First-principles data

Compound & Symmetry & Functional & Range-separation parameter μ [Å⁻¹] \\
\hline
In₂AlAs₃ & C222₁ & a fit to the RPA's screening (on r2SCAN's bands) & 1.16 \\